Simulation summary

1. clean wurtzite ZnO(10-10), surface Zn atom (bonded to 3 O, and to F of the adsorbate; 1.0 Å below the adsorbate-free surface's top heavy atom; one of 3 alike) beside reacted MoF6 (split into F5MoO (with O from the slab, on Zn) and F (on Zn)), adsorbate coverage of 0.75 per nm²: r2SCAN ΔSCF on r2SCAN+rVV10 geometries (remark: its lab check passed, but had no case like this; other products may be lower) Zn 2p3/2 BE shift from the substrate signal 0.21 eV, initial-state Zn 2p3/2 chemical shift referenced to the substrate signal -0.02 eV, Zn 2p3/2 XPS shift due to final-state effects, measured from the substrate's own peak 0.23 eV
2. zinc-blende ZnS(110) with one H2S per top-layer Zn, one third dissociated to SH + H, Zn atom (in C2H5Zn; bonded to C, and to 3 S of the surface) of the adsorbed product of the step S-H* + ZnEt2 → S-ZnEt* + C2H6, adsorbate coverage of 0.82 per nm²: HSE06 ΔSCF on r2SCAN+rVV10 geometries (remark: not checked against measurements; the surface is metastable, as it has a lower form; the product may have lower forms) chemical shift of the Zn 2p3/2 binding energy relative to Zn bonded to 2 C in gaseous ZnEt2 -2.49 eV